First-principles data

Task: estimate the PBEsol on HSE06 geometries result for substitutional carbon on the nitrogen site (C_N) in sinoite (disilicon dinitride oxide) (charge 0, spin 1/2, about C1 symmetry, nucleus: Si with 1 O at 1.62 Å and 3 N at 1.72 to 1.73 Å, 4.44 Å from the atom with the most spin).
Answer: atomic spin population (Voronoi partitioning) 0.004 electrons